DFT results

At the PBEsol ΔSCF on r2SCAN+rVV10 geometries level, a surface Ti atom (bonded to 8 Si, and to Cl and Zr of the adsorbate; level with the adsorbate-free surface's top heavy atom; one of 2 alike) beside intact adsorbed ZrCl4 on bare (001) surface of C54-TiSi₂ (coverage 0.64 per nm²) (remark: its lab check passed, but had no case like this; the thin slab distorts; the surface is metastable, as it has a lower form; partly dissociated, with a bond stretched by over 18%) shows a XPS chemical shift of Ti 2p3/2 from the substrate component of 0.56 eV.